{"formula": "monoclinic (P21/c) HfO2 with Ca on 3.12% of the cation sites and compensating vacancies on 1.56% of the O sites", "case": "clamped to the polar phase's (001) plane at -2% biaxial strain, in its own lowest orientation, one quasi-random Hf31CaO63 cell", "xc": "r2SCAN+rVV10", "mean net Bader charge of Ca [e]": 1.56, "mean net Bader charge of Hf [e]": 2.71, "mean net Bader charge of O [e]": -1.36}